r2SCAN+U run on Nd2Cu(SO4)2(TeO3)2 (P-1) finished: mean spins with what they induce (Cu) = 1 μB
r2SCAN run on tetragonal ScTiZn₂ (P4/mmm) finished: mean Bader basin volume (Sc) = 12.1 Å³, mean Bader basin volume (Ti) = 12.8 Å³, mean Bader basin volume (Zn) = 21.3 Å³
r2SCAN run on orthorhombic PbSO₃ (Pnma) finished: bulk modulus = 59 GPa
r2SCAN+U run on orthorhombic MnO₂ (Pbcn) finished: electrons per atom (filled shells, Mn 3d) = 4.8, band centre from the valence band top (filled shells, Mn 3d) = -4.35 eV, electrons per atom (filled shells, O 2p) = 4.9, band centre from the valence band top (filled shells, O 2p) = -3.43 eV
r2SCAN run on tetragonal Fe₂MnSi (P4/mmm) finished: nearest neighbours (Fe–Fe) = 2.50 Å, nearest neighbours (Mn–Si) = 2.50 Å
r2SCAN run on tetragonal Y₂Au₄Zn₃Al (P-4m2) finished: states at the Fermi level per eV per atom of its element (Y 4d) = 1.02, states at the Fermi level per eV per atom of its element (Au 5d) = 0.079, states at the Fermi level per eV per atom of its element (Zn 3d) = 0.011, states at the Fermi level per eV per atom of its element (Al 3p) = 0.63
r2SCAN with spin–orbit coupling run on orthorhombic Rb₂AgVS₄ (Fddd) finished: valence spin splitting = 0.00 meV, valence spin splitting coefficient α = 0.00 eV Å, conduction spin splitting = 0.00 meV, conduction spin splitting coefficient α = 0.00 eV Å
r2SCAN+rVV10 run on monoclinic SbSe (C2/m) finished: sunlight absorbed by an opaque piece = 57 %, daylight through a 10 nm film = 29 %, width of hyperbolic range = 0.00 eV, mean interband ε2 from 800 to 2500 nm = 13